Cr (110)/LaAlO3 (10−10) by r2SCAN+rVV10 (remark: this method failed a lab check: a work of adhesion's change between two substrates) -> ideal work of separation (W_sep) 1.61 J m-2, adhesion energy W_ad (capped at twice the metal's surface energy) 1.61 J m-2, contact angle θ 119 °
Mo2AsP3 (space group Cm) by r2SCAN -> shear modulus G 127 GPa, elastic modulus (E) 306 GPa
MgI2/Bi2Te2S vdW heterojunction by HSE06 with r2SCAN's spin-orbit shift -> calculated E_g(top layer) 4.25 eV
tetragonal AlW (space group P4/nmm, tetragonal) by r2SCAN -> shear modulus G 90 GPa, elastic modulus (E) 232 GPa
Pd (111) deposited on ScCl3 (0001) by r2SCAN+rVV10 with HSE06 band edges (remark: this method failed a lab check: a barrier's change between two metals on one substrate) -> φ_Bn 1.05 eV, φ_Bp 4.10 eV
Nb4AlC3 (0001)/BiGaO3 (001) by r2SCAN+rVV10 -> minimum interfacial distance 2.09 angstrom, interface dipole barrier -0.428 eV
Na (111)/Bi2TeO6 (110) by r2SCAN+rVV10 -> minimum interfacial distance 2.18 angstrom, interface dipole barrier -1.91 eV
LaS (100)/AlGa3N4 (010) [wurtzite (11-20)] by r2SCAN+rVV10 -> minimum interfacial distance 2.46 angstrom, interface dipole barrier -1.88 eV
Ag (111)/Ta-terminated tungsten carbide-type TaN (10−12) by r2SCAN+rVV10 -> ideal work of separation (W_sep) 2.69 J m-2, adhesion energy W_ad (capped at twice the metal's surface energy) 2.48 J m-2, contact angle θ 0 °, separation between the metal and substrate slabs 2.16 angstrom
P-3m1 PdTe2(0001) on Fm-3m Au(110), fit 4 by r2SCAN+rVV10 -> separation work 1.41 J m-2, minimum interfacial distance 2.60 angstrom, Φ(film) − Φ(substrate) -0.216 eV
monoclinic HfZrO4 (001) [ferroelectric hafnia (100)]/ZnGa2S4 (100), fit 2 by r2SCAN+rVV10 -> separation work 1.36 J m-2, minimum interfacial distance 1.84 angstrom, interface dipole barrier -0.899 eV
ZrSi2 (010)/Ge (100) by r2SCAN+rVV10 (remark: this method failed a lab check: work of separation) -> separation work 2.19 J m-2